{"compound": "Ag2InGaSe4", "space_group": "I-42m", "method": "PBEsol", "polycrystalline shear modulus in the Voigt-Reuss-Hill approximation [GPa]": 16.12, "Young's modulus (Voigt–Reuss–Hill average) [GPa]": 44.20, "c11 [GPa]": 68.05, "c12 [GPa]": 50.54, "c13 [GPa]": 50.92, "c33 [GPa]": 75.03}
{"compound": "Li2SiSe3", "space_group": "Cc", "method": "PET-OMat-S (machine-learned potential)", "polycrystalline shear modulus in the Voigt-Reuss-Hill approximation [GPa]": 13.43, "Young's modulus (Voigt–Reuss–Hill average) [GPa]": 34.78, "Poisson's ratio (Hill)": 0.295, "longitudinal sound speed in the polycrystalline material [km/s]": 3.743, "S-wave velocity of the polycrystalline material [km/s]": 2.019, "Θ_D (elastic) [K]": 234.5}
{"compound": "Rb2Ag2TiSe4", "space_group": "C222", "method": "optB88-vdW", "polycrystalline shear modulus in the Voigt-Reuss-Hill approximation [GPa]": 11.81, "Young's modulus (Voigt–Reuss–Hill average) [GPa]": 30.53, "Poisson's ratio (Hill)": 0.293, "longitudinal sound speed in the polycrystalline material [km/s]": 2.928, "S-wave velocity of the polycrystalline material [km/s]": 1.585, "Θ_D (elastic) [K]": 170.5}
{"compound": "ZnIrF6", "space_group": "R-3", "method": "MACE-MPA-0 (machine-learned potential)", "polycrystalline shear modulus in the Voigt-Reuss-Hill approximation [GPa]": 20.99, "Young's modulus (Voigt–Reuss–Hill average) [GPa]": 49.96, "c11 [GPa]": 48.05, "c12 [GPa]": 0.95, "c13 [GPa]": 23.97, "c33 [GPa]": 69.28}
{"compound": "Cu2Ga2SeS3", "space_group": "C2", "method": "PET-OMat-S (machine-learned potential)", "polycrystalline shear modulus in the Voigt-Reuss-Hill approximation [GPa]": 33.45, "Young's modulus (Voigt–Reuss–Hill average) [GPa]": 86.70, "highest zone-center phonon frequency of the computed cell [cm-1]": 329.9, "ΔH_mix relative to CuGaSe2 (I-42d) and CuGaS2 (I-42d) [meV/atom]": 4.916, "Poisson's ratio (Hill)": 0.296, "longitudinal sound speed in the polycrystalline material [km/s]": 5.008}
{"compound": "CaZrO3", "space_group": "R-3", "method": "MACE-MPA-0 (machine-learned potential)", "polycrystalline shear modulus in the Voigt-Reuss-Hill approximation [GPa]": 51.34, "Young's modulus (Voigt–Reuss–Hill average) [GPa]": 134.1, "c11 [GPa]": 212.3, "c12 [GPa]": 103.4, "c13 [GPa]": 64.63, "c33 [GPa]": 165.9, "measured": "CaZrO3 (Pnma): Young's modulus 180 GPa (ceramic)"}
{"compound": "AgIn3Sb2Te2", "space_group": "P-4m2", "method": "PET-OMAD-S+D3(BJ) (machine-learned potential)", "polycrystalline shear modulus in the Voigt-Reuss-Hill approximation [GPa]": 18.79, "Young's modulus (Voigt–Reuss–Hill average) [GPa]": 49.84, "c11 [GPa]": 78.26, "c12 [GPa]": 26.74, "c13 [GPa]": 39.70, "c33 [GPa]": 61.25}
{"compound": "Li3LuSc2Te6", "space_group": "P-31m", "method": "MACE-MPA-0 (machine-learned potential)", "polycrystalline shear modulus in the Voigt-Reuss-Hill approximation [GPa]": 22.36, "Young's modulus (Voigt–Reuss–Hill average) [GPa]": 55.29, "highest zone-center phonon frequency of the computed cell [cm-1]": 272.5, "ΔH_mix relative to LiLuTe2 (P-3m1) and LiScTe2 (P-3m1) [meV/atom]": 1.545, "Poisson's ratio (Hill)": 0.236, "longitudinal sound speed in the polycrystalline material [km/s]": 3.436}
{"compound": "ZrVW4", "space_group": "F-43m", "method": "PET-OMAD-S (machine-learned potential)", "polycrystalline shear modulus in the Voigt-Reuss-Hill approximation [GPa]": 84.75, "Young's modulus (Voigt–Reuss–Hill average) [GPa]": 225.8, "c11 [GPa]": 316.0, "c12 [GPa]": 177.7, "c44 [GPa]": 97.12, "Poisson's ratio (Hill)": 0.332}
{"compound": "Li2MgZnH6", "space_group": "R3", "method": "MACE-MPA-0 (machine-learned potential)", "polycrystalline shear modulus in the Voigt-Reuss-Hill approximation [GPa]": 17.72, "Young's modulus (Voigt–Reuss–Hill average) [GPa]": 46.74, "highest zone-center phonon frequency of the computed cell [cm-1]": 1428, "Poisson's ratio (Hill)": 0.319, "longitudinal sound speed in the polycrystalline material [km/s]": 5.855, "S-wave velocity of the polycrystalline material [km/s]": 3.020}
{"compound": "PtCo2Al", "space_group": "I-4m2", "method": "EAM (force field)", "polycrystalline shear modulus in the Voigt-Reuss-Hill approximation [GPa]": 51.60, "Young's modulus (Voigt–Reuss–Hill average) [GPa]": 141.0, "c11 [GPa]": 215.8, "c12 [GPa]": 160.5, "c13 [GPa]": 155.0, "c33 [GPa]": 212.9}
{"compound": "Y2IrPdC", "space_group": "P4/mmm", "method": "PET-OMat-S (machine-learned potential)", "polycrystalline shear modulus in the Voigt-Reuss-Hill approximation [GPa]": 55.18, "Young's modulus (Voigt–Reuss–Hill average) [GPa]": 143.4, "c11 [GPa]": 195.3, "c12 [GPa]": 47.50, "c13 [GPa]": 52.54, "c33 [GPa]": 448.9}
{"compound": "Ba2Au2SnAs", "space_group": "P-6m2", "method": "MACE-MPA-0 (machine-learned potential)", "polycrystalline shear modulus in the Voigt-Reuss-Hill approximation [GPa]": 22.54, "Young's modulus (Voigt–Reuss–Hill average) [GPa]": 57.04, "c11 [GPa]": 83.92, "c12 [GPa]": 38.22, "c13 [GPa]": 21.40, "c33 [GPa]": 51.81}
{"compound": "Mg4CdTe5", "space_group": "R3m", "method": "PET-MAD-S 1.6 (machine-learned potential)", "polycrystalline shear modulus in the Voigt-Reuss-Hill approximation [GPa]": 12.10, "Young's modulus (Voigt–Reuss–Hill average) [GPa]": 32.62, "c11 [GPa]": 55.66, "c12 [GPa]": 27.73, "c13 [GPa]": 24.02, "c33 [GPa]": 59.84}
{"compound": "Ba4SiP", "space_group": "P4/mmm", "method": "MACE-MPA-0 (machine-learned potential)", "polycrystalline shear modulus in the Voigt-Reuss-Hill approximation [GPa]": 10.97, "Young's modulus (Voigt–Reuss–Hill average) [GPa]": 29.17, "c11 [GPa]": 42.30, "c12 [GPa]": 29.07, "c13 [GPa]": 14.97, "c33 [GPa]": 53.57}
{"compound": "Ge2SnS2Se", "space_group": "P3m1", "method": "PBEsol", "polycrystalline shear modulus in the Voigt-Reuss-Hill approximation [GPa]": 31.06, "Young's modulus (Voigt–Reuss–Hill average) [GPa]": 76.97, "c11 [GPa]": 109.2, "c12 [GPa]": 25.09, "c13 [GPa]": 33.43, "c33 [GPa]": 57.02}
{"compound": "IrPdAl4", "space_group": "C2/m", "method": "MACE-MPA-0 (machine-learned potential)", "polycrystalline shear modulus in the Voigt-Reuss-Hill approximation [GPa]": 65.88, "Young's modulus (Voigt–Reuss–Hill average) [GPa]": 174.8, "Poisson's ratio (Hill)": 0.327, "longitudinal sound speed in the polycrystalline material [km/s]": 5.740, "S-wave velocity of the polycrystalline material [km/s]": 2.911, "Θ_D (elastic) [K]": 398.6}
{"compound": "LaPt4Zn", "space_group": "P-6m2", "method": "PET-MAD-S 1.6 (machine-learned potential)", "polycrystalline shear modulus in the Voigt-Reuss-Hill approximation [GPa]": 53.67, "Young's modulus (Voigt–Reuss–Hill average) [GPa]": 145.3, "c11 [GPa]": 243.3, "c12 [GPa]": 120.6, "c13 [GPa]": 114.9, "c33 [GPa]": 312.8}
{"compound": "PbSn4Se5", "space_group": "R-3m", "method": "PBEsol", "polycrystalline shear modulus in the Voigt-Reuss-Hill approximation [GPa]": 31.87, "Young's modulus (Voigt–Reuss–Hill average) [GPa]": 80.22, "c11 [GPa]": 96.06, "c12 [GPa]": 26.85, "c13 [GPa]": 43.08, "c33 [GPa]": 80.06}
{"compound": "Ca2PdAgP2", "space_group": "P-6m2", "method": "MACE-MPA-0 (machine-learned potential)", "polycrystalline shear modulus in the Voigt-Reuss-Hill approximation [GPa]": 30.92, "Young's modulus (Voigt–Reuss–Hill average) [GPa]": 80.72, "c11 [GPa]": 141.8, "c12 [GPa]": 75.78, "c13 [GPa]": 43.65, "c33 [GPa]": 70.70}
{"compound": "otavite (CdCO3)", "space_group": "R-3c", "system": "at 4.5 GPa", "method": "PBEsol", "polycrystalline shear modulus in the Voigt-Reuss-Hill approximation [GPa]": 37.40, "Young's modulus (Voigt–Reuss–Hill average) [GPa]": 102.0, "c11 [GPa]": 224.5, "c12 [GPa]": 125.4, "c13 [GPa]": 101.1}
{"compound": "MnRhF6", "space_group": "R-3", "method": "PET-OMat-S (machine-learned potential)", "remark": "not the ground state", "polycrystalline shear modulus in the Voigt-Reuss-Hill approximation [GPa]": 21.15, "Young's modulus (Voigt–Reuss–Hill average) [GPa]": 47.34, "c11 [GPa]": 41.83, "c12 [GPa]": -5.04, "c13 [GPa]": 17.67, "c33 [GPa]": 63.14}
{"compound": "Ru2NiGa", "space_group": "P4/mmm", "method": "PET-OMat-S (machine-learned potential)", "polycrystalline shear modulus in the Voigt-Reuss-Hill approximation [GPa]": 94.51, "Young's modulus (Voigt–Reuss–Hill average) [GPa]": 248.4, "c11 [GPa]": 397.9, "c12 [GPa]": 88.29, "c13 [GPa]": 190.7, "c33 [GPa]": 272.3}
{"compound": "GeHfO4", "space_group": "Cmmm", "method": "vdW-DF", "polycrystalline shear modulus in the Voigt-Reuss-Hill approximation [GPa]": 105.4, "Young's modulus (Voigt–Reuss–Hill average) [GPa]": 268.1, "Poisson's ratio (Hill)": 0.272, "longitudinal sound speed in the polycrystalline material [km/s]": 6.715, "S-wave velocity of the polycrystalline material [km/s]": 3.758}
{"compound": "SrMgTe2", "space_group": "R-3m", "method": "PET-OMAD-S (machine-learned potential)", "polycrystalline shear modulus in the Voigt-Reuss-Hill approximation [GPa]": 23.38, "Young's modulus (Voigt–Reuss–Hill average) [GPa]": 58.88, "c11 [GPa]": 68.43, "c12 [GPa]": 24.16, "c13 [GPa]": 27.72, "c33 [GPa]": 70.66}
{"compound": "Y3BiO2S4", "space_group": "Cm", "method": "SevenNet-0 (machine-learned potential)", "polycrystalline shear modulus in the Voigt-Reuss-Hill approximation [GPa]": 26.65, "Young's modulus (Voigt–Reuss–Hill average) [GPa]": 72.36, "highest zone-center phonon frequency of the computed cell [cm-1]": 513.7, "Poisson's ratio (Hill)": 0.358, "longitudinal sound speed in the polycrystalline material [km/s]": 4.798, "S-wave velocity of the polycrystalline material [km/s]": 2.259}
{"compound": "RbLaSe2", "space_group": "R-3m", "method": "PET-OMAD-S (machine-learned potential)", "polycrystalline shear modulus in the Voigt-Reuss-Hill approximation [GPa]": 17.21, "Young's modulus (Voigt–Reuss–Hill average) [GPa]": 44.17, "c11 [GPa]": 57.71, "c12 [GPa]": 23.17, "c13 [GPa]": 20.95, "c33 [GPa]": 60.31}
{"compound": "SrZnAsI", "space_group": "R-3m", "method": "rVV10", "polycrystalline shear modulus in the Voigt-Reuss-Hill approximation [GPa]": 12.61, "Young's modulus (Voigt–Reuss–Hill average) [GPa]": 32.75, "c11 [GPa]": 53.04, "c12 [GPa]": 19.16, "c13 [GPa]": 15.14, "c33 [GPa]": 41.72}
{"compound": "K3Au2Br", "space_group": "P4/mmm", "method": "PBEsol", "polycrystalline shear modulus in the Voigt-Reuss-Hill approximation [GPa]": 10.51, "Young's modulus (Voigt–Reuss–Hill average) [GPa]": 26.44, "c11 [GPa]": 32.90, "c12 [GPa]": 10.07, "c13 [GPa]": 11.57}
{"compound": "BaAgGaGe2", "space_group": "I-4m2", "method": "PET-MAD-S 1.6 (machine-learned potential)", "polycrystalline shear modulus in the Voigt-Reuss-Hill approximation [GPa]": 25.35, "Young's modulus (Voigt–Reuss–Hill average) [GPa]": 65.87, "c11 [GPa]": 81.69, "c12 [GPa]": 37.10, "c13 [GPa]": 44.88, "c33 [GPa]": 75.80}
{"compound": "InGaBi2", "space_group": "P3m1", "method": "PET-OMAD-S (machine-learned potential)", "polycrystalline shear modulus in the Voigt-Reuss-Hill approximation [GPa]": 14.51, "Young's modulus (Voigt–Reuss–Hill average) [GPa]": 38.40, "c11 [GPa]": 55.00, "c12 [GPa]": 29.63, "c13 [GPa]": 21.25, "c33 [GPa]": 72.18}
{"compound": "Ba2Mn2FeCoP4", "space_group": "C222", "method": "HSE06", "polycrystalline shear modulus in the Voigt-Reuss-Hill approximation [GPa]": 63.79, "Young's modulus (Voigt–Reuss–Hill average) [GPa]": 154.9, "Poisson's ratio (Hill)": 0.214, "longitudinal sound speed in the polycrystalline material [km/s]": 5.478, "S-wave velocity of the polycrystalline material [km/s]": 3.302, "Θ_D (elastic) [K]": 417.2}